Simulation summary

stannite-type copper cobalt tin sulphide, neutral antisite Co on the Cu sublattice, 32-site supercell, all Δμ = 0 relative to the elemental phases by DFT-PBEsol => E_f 0.4 eV
BaPbSO₆ (F4̄3m), neutral vacant Ba site, 36-site supercell, all Δμ = 0 relative to the elemental phases by AM05 (remark: doubtful: it includes the strain energy of another functional's geometry) => E_f 6.8 eV
ordered Ga₀.₅Al₀.₅P (P4̄m2), neutral antisite P on the Al sublattice, 32-site supercell, all Δμ = 0 relative to the elemental phases by DFT-PBEsol => E_f 3.0 eV
sodium octafluoroprotactinate (Na₃PaF₈) (I4/mmm), neutral native Pa interstitial, 24-site supercell, all Δμ = 0 relative to the elemental phases by DFT-PBEsol (remark: doubtful) => E_f 3.6 eV
CeNiAs (P63/mmc), neutral Ce vacancy, 24-atom cell, from the pure elements by MACE-MPA-0 (machine-learned potential) => E_f 3.4 eV
manganous sulfide (MnS) (I4̄m2), neutral native S interstitial, 32-atom simulation cell, Mn-rich chemical potentials by SevenNet-0+D3(BJ) (machine-learned potential) (remark: doubtful) => E_f 1.4 eV
stannite copper cadmium tin selenide, neutral native Sn interstitial, 32-site supercell, all Δμ = 0 relative to the elemental phases by PET-OMat-S+D3(BJ) (machine-learned potential) => E_f 1.6 eV
TaWSSe3 (P3m1), neutral Se-on-S antisite, 24-atom cell, from the pure elements by optB88-vdW => E_f 0.6 eV